B3LYP-D4/C-PCM with 12 explicit outer waters run on [Ge(HPO4)(OH)3]⁻ anion in water, tetrahedral, singlet, ligand bound by 1 phosphoryl O, protonated at phosphoryl O; ligand, in any protonation state: phosphate finished: mean bond length from Ge to the ligand's phosphoryl O = 1.790 Å, mean bond length from Ge to hydroxide = 1.769 Å, number of hydrogen bonds donated to the outer waters = 3, number of hydrogen bonds accepted from the outer waters = 7